First-principles data

TiN [No. 225], randomly distributed N vacancies, 24% of N sites, equivalent to 12.0 per 100 total lattice sites by DFT (PBEsol) => typical spacing from one nitrogen atom to the closest other nitrogen atom 2.95 angstrom, typical nearest-neighbor distance from N to Ti 2.03 angstrom, typical spacing from one titanium atom to the closest other titanium atom 2.87 angstrom
Cu [No. 225], N atoms randomly occupying interstitial sites, defect-to-lattice-site ratio 12.0:100 by DFT (PBEsol) => typical spacing from one nitrogen atom to the closest other nitrogen atom 2.76 angstrom, typical nearest-neighbor distance from N to Cu 1.86 angstrom, typical spacing from one copper atom to the closest other copper atom 2.48 angstrom
Mo [No. 229], N atoms randomly occupying interstitial sites, defect-to-lattice-site ratio 12.0:100 by DFT (PBEsol) => typical spacing from one nitrogen atom to the closest other nitrogen atom 3.50 angstrom, typical nearest-neighbor distance from N to Mo 1.97 angstrom, typical spacing from one molybdenum atom to the closest other molybdenum atom 2.61 angstrom
structurally amorphous Ti54B36N10, quenched from the melt by DFT (PBEsol) (remark: some light atoms bonded to each other; a learned potential made the glass) => typical nearest-neighbor distance rNN among N atoms 2.94 angstrom, typical distance from N to its nearest B neighbor 2.90 angstrom, typical distance from N to its nearest Ti neighbor 1.99 angstrom, typical nearest-neighbor distance rNN among B atoms 1.73 angstrom, typical distance from B to its nearest Ti neighbor 2.24 angstrom, typical nearest-neighbor distance rNN among Ti atoms 2.68 angstrom
TaN [No. 225], randomly distributed N vacancies, 24% of N sites, equivalent to 12.0 per 100 total lattice sites by DFT (PBEsol) (remark: the perfect host distorts too) => typical spacing from one nitrogen atom to the closest other nitrogen atom 2.95 angstrom, typical nearest-neighbor distance from N to Ta 2.15 angstrom, typical spacing from one tantalum atom to the closest other tantalum atom 2.89 angstrom
TiSi2 [No. 70], N atoms randomly occupying interstitial sites, defect-to-lattice-site ratio 11.9:100 by DFT (PBEsol) (remark: a cell changed shape, which a film might not allow) => typical spacing from one nitrogen atom to the closest other nitrogen atom 2.85 angstrom, typical nearest-neighbor distance from N to Ti 2.00 angstrom, typical nearest-neighbor distance from N to Si 1.75 angstrom, typical spacing from one titanium atom to the closest other titanium atom 3.17 angstrom, typical nearest-neighbor distance from Ti to Si 2.52 angstrom, typical spacing from one silicon atom to the closest other silicon atom 2.49 angstrom
W [No. 229], N atoms randomly occupying interstitial sites, defect-to-lattice-site ratio 6.0:100 by DFT (PBEsol) => typical spacing from one nitrogen atom to the closest other nitrogen atom 4.09 angstrom, typical nearest-neighbor distance from N to W 1.94 angstrom, typical spacing from one tungsten atom to the closest other tungsten atom 2.67 angstrom
Ta2N [P-3m1], randomly placed Ta vacancies, 3.0 per 100 lattice sites, or 5% of the Ta sites by DFT (PBEsol) => typical spacing from one nitrogen atom to the closest other nitrogen atom 3.04 angstrom, typical nearest-neighbor distance from N to Ta 2.14 angstrom, typical spacing from one tantalum atom to the closest other tantalum atom 2.93 angstrom